Simulation summary

| Compound | Space group | Method | Remark | Result |
|---|---|---|---|---|
| SrAl2S4 | Cccm | HSE06 | - | calculated direct gap Eg^dir 5.02 eV |
| TiSiO3 | C2/m | r2SCAN+U+rVV10 | - | calculated direct gap Eg^dir 0.96 eV |
| GaAl2Sb3 | Cc | r2SCANh | - | calculated direct gap Eg^dir 1.71 eV; calculated energy gap including spin-orbit interaction 1.48 eV; crystallographic density Dx 4.66 g/cm³; energy above the convex hull of competing phases 4 meV per atom |
| Ba3Ga3NbSi2O14 | P321 | HSE06 | - | calculated direct gap Eg^dir 5.31 eV; calculated energy gap including spin-orbit interaction 5.20 eV |
| Bi2Si3O9 | P63/m | HSE06 | - | calculated direct gap Eg^dir 5.27 eV; calculated energy gap including spin-orbit interaction 4.97 eV; crystallographic density Dx 5.45 g/cm³; energy above the convex hull of competing phases 6 meV per atom |
| AlTi2O5 | Cmcm | r2SCANh | - | calculated direct gap Eg^dir 1.08 eV; crystallographic density Dx 3.91 g/cm³; energy above the convex hull of competing phases 34 meV per atom |
| MgNiMn3O8 | Pmn21 | r2SCAN+U | - | calculated direct gap Eg^dir 2.25 eV |
| Dy3SbO3 | C2/m | r2SCAN0 | 4f levels left out | calculated direct gap Eg^dir 2.28 eV |